crystal, space group, system, method, remark, result
KMoS2, P-1, +2% uniaxial strain along [100], PBEsol, -, strain energy Es 2.909 meV atom⁻¹; stress along the uniaxial loading direction (positive for tension) 2.599 GPa
Sn4PbTe5, #139, +2% (100) biaxial strain, PET-MAD-S 1.6 (machine-learned potential), -, strain energy Es 5.458 meV atom⁻¹; direction-averaged in-plane stress σip (positive for tension) 1.313 GPa
PbCdCs2Br6, #123, +1.5% (100) biaxial strain, r²SCAN, -, strain energy Es 2.616 meV atom⁻¹; direction-averaged in-plane stress σip (positive for tension) 0.783 GPa
Si2CGe, #8, +1% (010) biaxial strain, CHGNet 0.3.0 (machine-learned potential), doubtful: it relaxed to a cell whose proportions differ from the given one's by over 8%, strain energy Es 2.120 meV atom⁻¹; direction-averaged in-plane stress σip (positive for tension) 2.245 GPa
Ti2LaKO6, #38, +2% (001) biaxial strain, vdW-DF-C09, -, strain energy Es 11.35 meV atom⁻¹; direction-averaged in-plane stress σip (positive for tension) 7.377 GPa
Ti3HfSi2Ge2, #6, -0.75% (001) biaxial strain, PET-OMAD-S (machine-learned potential), -, strain energy Es 1.292 meV atom⁻¹; direction-averaged in-plane stress σip (positive for tension) -1.778 GPa
SnSSe, #9, +1.6% axial strain along [010] at fixed cross-section, r²SCAN, -, strain energy Es 0.377 meV atom⁻¹; stress along the uniaxial loading direction (positive for tension) 0.309 GPa
NbTa3O10, #6, +3% (100) biaxial strain, PET-OMAD-S (machine-learned potential), -, strain energy Es 32.74 meV atom⁻¹; direction-averaged in-plane stress σip (positive for tension) 12.27 GPa
Mg3Zn5O8, Pm, "+2% biaxial strain in the (001) plane, other dimensions held", PBE, -, strain energy Es 7.954 meV atom⁻¹; direction-averaged in-plane stress σip (positive for tension) 5.045 GPa
SnSi3Ge4, #156, +3.6% (0001) biaxial strain, MACE-MPA-0 (machine-learned potential), -, strain energy Es 24.27 meV atom⁻¹; direction-averaged in-plane stress σip (positive for tension) 4.320 GPa
CuAg6Co5, #156, -1.2% (10-10) biaxial strain, EAM (force field), -, strain energy Es 2.619 meV atom⁻¹; direction-averaged in-plane stress σip (positive for tension) -2.464 GPa
Al9Co2Eu, #191, uniaxially strained by +1.5% along [1-100], MACE-MPA-0 (machine-learned potential), -, strain energy Es 1.121 meV atom⁻¹; stress along the uniaxial loading direction (positive for tension) 1.381 GPa
Al5PAs4, #160, -0.5% (0001) biaxial strain, GFN1-xTB (tight binding), -, strain energy Es 0.468 meV atom⁻¹; direction-averaged in-plane stress σip (positive for tension) -0.697 GPa
Mg2Zn3S5, R3m, "+3% biaxial strain in the (0001) plane, other dimensions held", PET-MAD-S 1.6+D3(BJ) (machine-learned potential), -, strain energy Es 17.28 meV atom⁻¹; direction-averaged in-plane stress σip (positive for tension) 4.287 GPa
hafnia, -, "atomically thin sheet, biaxially strained in plane by +1.2%", PBEsol, -, "strain energy Es 5.473 meV atom⁻¹; average in-plane stress σ2D (+ tensile, − compressive) 2.386 N/m"
AlCo2Si2, #164, shear strain of +2.25% between the [11-20] and [0001] directions, MACE-MPA-0 (machine-learned potential), -, strain energy Es 1.412 meV atom⁻¹; tangential stress 1.619 GPa
NbTaLi2O6, #38, "biaxially strained by +4.5% in the (100) plane, cell otherwise fixed", PBE, -, strain energy Es 19.33 meV atom⁻¹; direction-averaged in-plane stress σip (positive for tension) 4.566 GPa
hexagonal lanthana, -, +3% (0001) biaxial strain, PET-OMat-S (machine-learned potential), -, strain energy Es 18.15 meV atom⁻¹; direction-averaged in-plane stress σip (positive for tension) 5.672 GPa
HgCd7S8, #8, +2% (010) biaxial strain, CHGNet 0.3.0+D3(BJ) (machine-learned potential), -, strain energy Es 2.418 meV atom⁻¹; direction-averaged in-plane stress σip (positive for tension) 0.750 GPa
Zn2CaP2, #164, "biaxially strained by +1.5% in the (11-20) plane, cell otherwise fixed", PET-OMAD-S+D3(BJ) (machine-learned potential), -, strain energy Es 4.450 meV atom⁻¹; direction-averaged in-plane stress σip (positive for tension) 2.592 GPa
bismuth disulfide, #12, -1% (001) biaxial strain, PBE+D3(BJ), -, strain energy Es 1.896 meV atom⁻¹; direction-averaged in-plane stress σip (positive for tension) -1.266 GPa
MoTeO6, #31, +2% (010) biaxial strain, rev-vdW-DF2, -, strain energy Es 6.848 meV atom⁻¹; direction-averaged in-plane stress σip (positive for tension) 4.517 GPa
GeSiO4, #65, uniaxially strained by -2% along [100], MACE-MPA-0+D3(BJ) (machine-learned potential), -, strain energy Es 5.447 meV atom⁻¹; stress along the uniaxial loading direction (positive for tension) -10.14 GPa
In5P3As2, R3m, +1.5% uniaxial strain along [0001], GFN1-xTB (tight binding), -, strain energy Es 1.389 meV atom⁻¹; stress along the uniaxial loading direction (positive for tension) 1.115 GPa
CdIn4As4S, R3m, +1.5% biaxial strain in the (10-10) plane, r²SCAN, -, strain energy Es 3.892 meV atom⁻¹; direction-averaged in-plane stress σip (positive for tension) 1.508 GPa
ZrHf3O8, #111, +2% (001) biaxial strain, PBEsol, -, strain energy Es 15.21 meV atom⁻¹; direction-averaged in-plane stress σip (positive for tension) 11.29 GPa
Ni2Pd, #15, +0.8% (010) biaxial strain, EAM (force field), -, strain energy Es 1.229 meV atom⁻¹; direction-averaged in-plane stress σip (positive for tension) 1.950 GPa
GaInO3, #161, +1.6% (11-20) biaxial strain, r²SCAN, -, strain energy Es 4.802 meV atom⁻¹; direction-averaged in-plane stress σip (positive for tension) 4.416 GPa
RuHfSr2O6, #12, -1% (100) biaxial strain, MACE-MPA-0 (machine-learned potential), -, strain energy Es 2.648 meV atom⁻¹; direction-averaged in-plane stress σip (positive for tension) -3.253 GPa
SnGe2SeTe2, #156, shear strain of +5.4% between the [0001] and [1-100] directions, PBE, -, strain energy Es 5.880 meV atom⁻¹; tangential stress 1.197 GPa
Rb2CaH4, I4/mmm, "-3% biaxial strain in the (110) plane, other dimensions held", PET-MAD-S 1.6 (machine-learned potential), -, strain energy Es 5.755 meV atom⁻¹; direction-averaged in-plane stress σip (positive for tension) -1.558 GPa
RbYOTe, Pmm2, "-2.25% biaxial strain in the (001) plane, other dimensions held", PBE, -, strain energy Es 8.347 meV atom⁻¹; direction-averaged in-plane stress σip (positive for tension) -1.829 GPa